HSE predicts that CuFeBr2I2 (P1) (+2% biaxial strain in the (001) plane) (remark: doubtful) has an electron effective mass m* of 7.75 m0.
r²SCAN predicts that orthorhombic Ga₂B₄N₃As₃ (Amm2) has an electron effective mass m* of 0.46 m0.
vdW-DF2 gives monoclinic IrNTe (P2₁/c) an electron effective mass m* of 0.62 m0.
r²SCAN predicts that Cs2ZrBr5Cl (I4mm) (remark: doubtful) has an electron effective mass m* of 1.75 m0.
HSE gives α-rhombohedral B an electron effective mass m* of 1.18 m0. Experiment gives B (β-rhombohedral, R-3m) an electron mass of 4.5 m_e.
r²SCAN gives rhombohedral GaB₄AsSb₄ (R3m) an electron effective mass m* of 0.31 m0.
HSE predicts that monoclinic InGa₅P₂As₄ (Pm) has an electron effective mass m* of 0.08 m0.
rev-vdW-DF2 gives tetragonal Bi₃S₃O₂ (I4/mmm) an electron effective mass m* of 0.22 m0.
HSE06+D3 predicts that orthorhombic C₂Cl₄N₃P (Cmcm) (pressurized to 1 GPa) (remark: doubtful) has an electron effective mass m* of 3.37 m0.
GGA-PBEsol predicts that Pb2Mg2SSe3 (P4mm) has an electron effective mass m* of 0.23 m0.
vdW-DF-cx predicts that Bi4SSe3Te2 (R3m) has an electron effective mass m* of 0.14 m0.
vdW-DF-C09 predicts that tetragonal CsMnSb (P4/nmm) (remark: doubtful) has an electron effective mass m* of 1.33 m0.
rVV10 predicts that C6H8B2Se4 (P-1) (remark: doubtful) has an electron effective mass m* of 2.16 m0.
r2SCAN+D3(BJ)-ATM gives C6H12Se2 (P-1) (at 1 GPa) an electron effective mass m* of 2.34 m0.
TASK gives tetragonal AuGa₂PSe₂ (I-4m2) an electron effective mass m* of 0.08 m0.
rVV10 gives triclinic C₄H₁₅B₁₁Br₆Pb (P-1) an electron effective mass m* of 1.02 m0.